With r2SCAN, we obtain for the (11-20) surface of ThFe4B (space group P6/mmm) an E_vac − E_F of 3.7 eV.
Calculations on orthorhombic NiFe4(1 1 3) (space group Fmmm) with r2SCAN yield an E_vac − E_F of 4.5 eV.